| Formula | Space group | System | Theory | Remark | Result |
|---|---|---|---|---|---|
| InGa3TeSe3 | P3m1 | -1.6% biaxial strain in the (0001) plane | PET-OMAD-S+D3(BJ) (machine-learned potential) | - | volume 24.7 Å³/atom |
| Na6CdCl8 | Fm-3m | - | DFT (PBEsol) | - | static permittivity 5.8 |
| In2SbCl | Pmn21 | +2% uniaxial strain along [010], other dimensions held | PET-OMat-S (machine-learned potential) | without LO-TO splitting | top optical phonon 194 cm-1 |
| In8P3As5 | Pm | -1% biaxial strain in the (001) plane | PET-OMat-S+D3(BJ) (machine-learned potential) | - | volume 27.0 Å³/atom |